Calculated properties

r²SCAN+rVV10 run on Br2OSr2 [Ibam, #72] finished: net magnetic moment = 0.00 μB/atom
r²SCAN run on KTa3O5F6 [P-6] finished: net magnetic moment = 0.00 μB/atom
r²SCAN+rVV10 run on B2O5Si [C2, #5] finished: net magnetic moment = 0.00 μB/atom
r²SCAN+rVV10 run on Ca5MgP4 (calcium magnesium phosphide) [Pm, #6] finished: net magnetic moment = 0.00 μB/atom
r²SCAN run on rock-salt STb (remark: 4f moments left out) finished: net magnetic moment = 0.00 μB/atom
r²SCAN run on BCSc3 [R-3m, #166] finished: net magnetic moment = 0.00 μB/atom
r²SCAN run on Ti4Mo2HgIn intermetallic [Pmmm, #47] finished: net magnetic moment = 0.00 μB/atom
r²SCAN+D4 run on α-INTi [Pmmn, #59] finished: net magnetic moment = 0.00 μB/atom